1. Cu3Au-type NbIr3, +2.25% biaxial strain parallel to (001), zero out-of-plane strain: SCAN near-Fermi-level density of states (DOS, window half-width ≈ 0.2 eV) 0.350 states/eV per atom, Fermi-surface average of vF 6.299 10⁵ m/s, ΔE vs. the undeformed cell 35.85 meV per atom, half-trace of the in-plane stress tensor (compression negative) 16.95 GPa
2. In2GaSb3 (space group I-4m2): HSE06 (remark: doubtful: the gap is so narrow that the bands may be inverted) harmonic mean of the directional hole effective masses 0.043 m0
3. BaZrCu (space group P4/nmm), on the lattice of BaZrPt: HISS+SOC near-Fermi-level density of states (DOS, window half-width ≈ 0.2 eV) 0.903 states/eV per atom
4. In4NP2As (space group P3m1): HSE06 heat of formation -0.08 eV/atom
5. In3GaP3As (space group Cm), +2.4% biaxial strain parallel to (001), zero out-of-plane strain: r2SCAN ΔE vs. the undeformed cell 13.64 meV per atom, half-trace of the in-plane stress tensor (compression negative) 3.462 GPa
6. HfV3C4 (hafnium vanadium carbide) (space group Pmm2): HSE06 wavenumber of the lowest-lying optical phonon at the Brillouin zone centre (negative if imaginary) 111.8 cm^-1
7. PbZnTe2 (lead zinc telluride) (space group P-4m2), lattice parameters set to HgZnTe2 values: HSE06 wavenumber of the lowest-lying optical phonon at the Brillouin zone centre (negative if imaginary) -49.01 cm^-1
8. ZrHf2Ru (space group P4mm): HSE06 heat of formation -0.38 eV/atom
9. AgCuHgGeS4 (space group I-4), lattice parameters set to AgCuHgSnS4 values: mBJ theoretical smallest valence-to-conduction band gap at the same k-point 0.469 eV
10. SrScSb (strontium scandium antimonide) (space group P4/nmm): r2SCAN V/N 30.1 Å³/atom
11. ZrCu6Al (space group P4/mmm): PBEsol heat of formation -0.06 eV/atom
12. Mn6AlGaN2 (manganese aluminum gallium nitride) (space group Fm-3m): HSE06 theoretical band-gap energy 0.00 eV
13. Ga5Al2SbAs6 (space group R3m), +3% [11-20] uniaxial strain: GFN1-xTB (tight binding) V/N 24.3 Å³/atom
14. Au3Cu2 intermetallic (space group C2/m): rev-vdW-DF2 theoretical band-gap energy 0.00 eV
15. Al3InSi2O10 (space group Pnn2): r2SCAN density ρ 3.699 g/cm^3, mean distance to the closest neighbouring atom 1.717 Å, unit-cell edge length a 7.908 Å, unit cell dimension b 8.030 Å, unit-cell parameter c 5.825 Å, average nearest-neighbor distance at the 6-coordinate In site 2.118 Å
16. LaNiC2 (lanthanum nickel carbide) (space group Amm2): PBEsol heat of formation -0.30 eV/atom
17. Ga4TeSeS2 (space group Cm), -1% isotropic strain within the (100) plane: HSEsol theoretical band-gap energy 1.88 eV
18. P (space group P2/m), +1% uniaxial strain along [010]: r2SCAN+D3(BJ) (remark: doubtful: the gap is so narrow that the bands may be crossed or inverted) theoretical smallest valence-to-conduction band gap at the same k-point 0.345 eV [measured: unstrained P (black phosphorus, Cmce): band gap 0.3 eV (direct)]
19. ordered HfS1.5Se0.5 (space group Pm), -0.75% isotropic strain within the (100) plane: rVV10 V/N 23.3 Å³/atom
20. Cu2CdGeS2Se2 (space group Fmm2), -3.6% isotropic strain within the (001) plane: CAM-B3LYP V/N 21.3 Å³/atom
21. RbTlCuAuI4 (space group C2), +1% [100] uniaxial strain: TASK theoretical smallest valence-to-conduction band gap at the same k-point 3.252 eV
22. ordered Rb0.75Na0.25I2 (space group Cm): HSE06 (remark: doubtful) conduction-band effective mass 0.43 m0
23. V3Zn intermetallic (space group P4/mmm): r2SCAN+SOC heat of formation -0.02 eV/atom
24. ordered Mg0.2Hg0.8Se (space group I-4): HISS+SOC theoretical smallest valence-to-conduction band gap at the same k-point 0.801 eV, harmonic mean of the directional hole effective masses 0.160 m0
25. ordered Mg0.5Hg0.5S (space group P-4m2), uniaxial strain ∥ [100]: -3%, transverse dimensions constant: PET-OMAD-S (machine-learned potential) wavenumber of the lowest-lying optical phonon at the Brillouin zone centre (negative if imaginary) 44.97 cm^-1
26. Sr2AuO2Br (space group R-3m): r2SCAN density ρ 5.777 g/cm^3, mean distance to the closest neighbouring atom 2.355 Å, unit-cell edge length a 4.072 Å, unit-cell parameter c 29.07 Å, average nearest-neighbor distance at the 3-coordinate Sr site 2.416 Å
27. NaLiAu2F8 (space group C2/m), +3.6% biaxial strain in the (001) plane, other dimensions held: PBEsol (remark: without LO-TO splitting) maximum zone-center phonon frequency (no LO-TO splitting) 585 cm^-1
28. Nb6CN5 (space group P-31m): PBEsol+DMFT theoretical band-gap energy 0.00 eV
29. Ta2SiP (space group P4mm): PET-OMat-S (machine-learned potential) (remark: without LO-TO splitting) maximum zone-center phonon frequency (no LO-TO splitting) 334 cm^-1
30. Hf4PdCu intermetallic (space group P4/mmm): SevenNet-0 (machine-learned potential) wavenumber of the lowest-lying optical phonon at the Brillouin zone centre (negative if imaginary) 44.94 cm^-1
31. Sb2OSe2 (space group Cmc2_1): r2SCAN+D3(BJ)-ATM conduction-band effective mass 0.25 m0
32. K2Mg2AsP (space group P4mm), superlattice, 1/1 stacking: PET-OMAD-S (machine-learned potential) θD from the mean sound velocity 309.9 K